| formula | case | functional | remark | transition level above valence band of β-Ga2O3 (+4/+2) [eV] |
|---|---|---|---|---|
| an O vacancy with added 2 H near the interface of amorphous Al2O3 on β-Ga2O3(-201) | 1.1 Å into the amorphous Al2O3 from interface 1 | TASK | one site in one model; the passivant doesn't stay bonded at the defect; a nearby site is lower; a lower state of another sort isn't counted; includes a wider rearrangement of the stack; its depth differs with its charge; the same calculation in HSE06 missed its lab check | 1.00 |